Computed values

[DFT (PBEsol)] TaV₂Sn₂C₂ (R3̄m): formation energy from the elements = -0.39 eV atom⁻¹
[DFT (r2SCAN)] Zr6Sn2C (Fm-3m): formation energy from the elements = -0.53 eV atom⁻¹
[r2SCAN+U] lanthanum vanadite (Pnma): formation energy from the elements = -3.27 eV atom⁻¹
[DFT (r2SCAN)] Sc₄GeSe₃ (I4/mmm): formation energy from the elements = -1.66 eV atom⁻¹
[DFT (r2SCAN)] Nb₆AsSe₂ (Pnnm): formation energy from the elements = -0.54 eV atom⁻¹
[r2SCAN+U] cesium chromate (P3̄m1): formation energy from the elements = -2.07 eV atom⁻¹; vs observed: Cs2CrO4 (Pnma): formation enthalpy -341.57 kcal/mol, or -2.116 eV/atom (298 K)
[r2SCAN+rVV10] Cs6Tl2ScTe4F23 (P2/m): formation energy from the elements = -2.64 eV atom⁻¹
[DFT (PBEsol)] MgZrN₂ (I4₁/amd): formation energy from the elements = -1.50 eV atom⁻¹
[DFT (r2SCAN)] LuMoN₃ (C2/c): formation energy from the elements = -1.08 eV atom⁻¹
[DFT (r2SCAN)] HfZrN₂IBr (P2): formation energy from the elements = -1.78 eV atom⁻¹
[DFT (r2SCAN)] Zn14InGa3O20 (P2/m): formation energy from the elements = -1.74 eV atom⁻¹
[DFT (PBEsol)] silver (C2/m): formation energy from the elements = 0.07 eV atom⁻¹